## GaAl31N32 [P-43m]
r²SCAN results
mass density: 3.36 g cm⁻³
E_hull (compound itself excluded from the hull): 24 meV atom⁻¹
cohesive energy (E_coh): 5.76 eV/atom

## ZnLa2BaO5 [I4/mcm, No. 140]
r²SCAN results
mass density: 6.74 g cm⁻³
E_hull (compound itself excluded from the hull): -18 meV atom⁻¹
cohesive energy (E_coh): 5.91 eV/atom

## ZrAl2Ge [P4/mmm]
r²SCAN results
mean atomic volume: 17.3 Å^3/atom

## ZrHfSb [Pnma, No. 62], (210) face
the study of adsorption in BEEF-vdW (on RPBE's structures) results
σ(E_ads) of CO from the BEEF-vdW ensemble: 0.28 eV

## MoTaB3 [Cmcm, No. 63]
r²SCAN results
mean atomic volume: 9.6 Å^3/atom

## ordered Hg0.5Cd0.25Zn0.25S [I-42m, No. 121]
derived from a search for surface states (r²SCAN+rVV10) results
surface-to-bulk band gap ratio (semilocal DFT): 100 %

## Ir3Ni4 [I4/mmm, No. 139]
r²SCAN results
incompressibility: 258 GPa

## In3Y7N2 [Cmmm, No. 65], (010) face
r²SCAN+rVV10 results
surface energy per unit area: 0.82 J m-2

## Ir6Th2La2O19 [C2, No. 5], neutral missing O atom
r²SCAN results
ΔM_tot per vacancy: -0.10 μ_B

## HfZr5N5 [C2/m], (201) surface
PBEsol results
work function Φ: 2.68 eV

## Ta2SbO6F [Imma]
r²SCAN+rVV10 results
mass density: 7.08 g cm⁻³
E_hull (compound itself excluded from the hull): 165 meV atom⁻¹
cohesive energy (E_coh): 6.34 eV/atom

## chalcopyrite AlCuTe2, (102) face
r²SCAN+rVV10 results
surface energy per unit area: 0.57 J m-2

## Ni3Co2Th [Cmmm, No. 65], (201) face
r²SCAN results
work function Φ: 3.98 eV

## ordered Ga1.75Al0.25O3 [P-1, No. 2]
r²SCAN+rVV10 results
net magnetization: 0.00 μ_B/atom

## Ni20Si12O [P-31m], no spin
r²SCAN results
formation energy from the elements: -0.46 eV/atom

## Mg2SrN2 [P-3m1, No. 164]
r²SCAN+U ΔSCF, scaled to measurement results
estimated energy of the first Ce³⁺ 4f–5d absorption band: 1.92 eV

## MgBa2B6O12 [R-3, No. 148], (01-15) face
band alignment in G0W0 (on r²SCAN's bands) results
ionisation energy of the most stable surface (G₀W₀): 8.77 eV
G0W0 electron affinity of the most stable surface: 0.10 eV

## Pt2Ta [Cmcm, No. 63], (010) face
r²SCAN results
work function Φ: 4.98 eV

## RaSe2S [P-421m]
HSE06 results
theoretical energy band gap: 1.96 eV

## Rb3NbO8 [I-42m, No. 121]
HSE06 results
theoretical energy band gap: 4.65 eV

## Sc2SiO5 [C2/c, No. 15]
r²SCAN results
formation energy from the elements: -3.57 eV/atom

## Zn2Mn6CN [P4/mmm, No. 123]
r²SCAN results
G: 79 GPa
Young's modulus: 194 GPa

## PtY2Ge [P2_1/m, No. 11], (11-2) face
PBEsol results
surface energy per unit area: 1.16 J m-2

## InY3O6 [R-3, No. 148]
r²SCAN results
formation energy from the elements: -3.36 eV/atom